Computed values

Calculations on the decomposition of surface-bound RhCl(CO) to surface-bound Rh(CO) and chlorine adatom on Rh(111) with harmonic transition-state theory on RPBE//rev-vdW-DF2 yield a log10(k$_{1}$/s⁻¹), forward step, T = 200 °C of 7.7, a log10(k$_{1}$/s⁻¹), forward step, T = 300 °C of 8.6, a log10(k$_{1}$/s⁻¹), forward step, T = 400 °C of 9.2 and a log10(k$_{rev}$/s⁻¹) at 300 °C, per site at unit coverages of 11.8.

With r2SCAN, we obtain for interstitial oxygen in amorphous indium zinc oxide (In:Zn = 1:2) (charge -2, as an oxide ion, with O bonded to Zn at 2.05 Å, In at 2.05 Å, Zn at 2.06 Å, In at 2.19 Å) (remark: a learned potential made the glass) a highest defect-mode frequency in the harmonic, fixed-host approximation of 548 cm^-1 and a Bader effective charge of that O of -1.27 e.

With transition-state theory on rev-vdW-DF2//r2SCAN+rVV10, we obtain for the reaction O-HfBr3* + H2O → O-HfBr2(OH)* + HBr (co-reactant's ligand exchange; following O-H* + HfBr4 → O-HfBr3* + HBr; the grafted Hf is bonded to one O and one OH of the surface) on hydroxylated α-cristobalite SiO$_{2}$(101) with 4.9 single silanols per nm² (1.63 nm² cell) (remark: r2SCAN+rVV10 missed its lab check on barriers; the products lie above the transition state) a log10 of the reaction rate per free site in s⁻¹ from the gas at 1 Torr and 200 °C of 3.3, a log10 of the reaction rate per free site in s⁻¹ from the gas at 1 Torr and 300 °C of 3.3, a log10 of the reaction rate per free site in s⁻¹ from the gas at 1 Torr and 400 °C of 3.3, a base-10 logarithm of the rate constant (s⁻¹) at 100 °C, with the adsorbed state as the initial state of 2.8, a base-10 logarithm of the rate constant (s⁻¹) at 200 °C, with the adsorbed state as the initial state of 5.2 and a base-10 logarithm of the rate constant (s⁻¹) at 300 °C, with the adsorbed state as the initial state of 6.8.

With rev-vdW-DF2, we obtain for the reaction CH3NH* → CH3N* + H* on Co/Si-terminated CoSi(100) (remark: this method missed its lab check) an intrinsic activation energy of the surface step, from the adsorbed reactant of 1.43 eV.

Calculations on the conversion of adsorbed Ti(NH$_{2}$)F$_{4}$ to adsorbed Ti(HF)(NH)F$_{3}$ on the N/Ti-terminated TiN(100) surface with harmonic transition-state theory on rev-vdW-DF2 (remark: this method missed its lab check on barriers; no saddle, and the path may rise further) yield a log10(k$_{1}$/s⁻¹), forward step, T = 200 °C of -3.4, a log10(k$_{1}$/s⁻¹), forward step, T = 300 °C of -0.6, a log10(k$_{1}$/s⁻¹), forward step, T = 400 °C of 1.4 and a log10 k$_{b}$(300 °C) in s⁻¹, backward reaction of 12.8.

With r2SCAN+rVV10, we obtain for rutile TiO2 with 4 Al for Ti and 2 O vacancies in 8 formula units (lowest arrangement found, stress-free) (remark: not checked against measurements; the rutile cell is probably only metastable) an energy relative to 0.5 rutile TiO2 + 0.25 corundum Al2O3 of 417.0 meV per formula unit.

Calculations on Zn on Al's site in wurtzite AlN [P63mc] (charge -1, no free-carrier scattering, 1e20 defects/cm³, averaged over directions) with r2SCAN + T-matrix and Boltzmann transport (remark: this method missed its lab check on dopants that give free carriers; the defect's scattering is probably a little low) yield a lattice thermal conductivity κ$_{L}$ at 300 K including only the force-constant perturbation of the defect of 249 W/mK.

Calculations on aqueous-phase [Cu(C$_{5}$H$_{7}$O$_{2}$)(H$_{2}$O)] (distorted T-shaped, singlet, ligand bound by 2 carbonyl O; ligand, in any protonation state: acetylacetonate) with B3LYP-D4/C-PCM with no outer waters yield a highest harmonic frequency of 3821 cm^-1.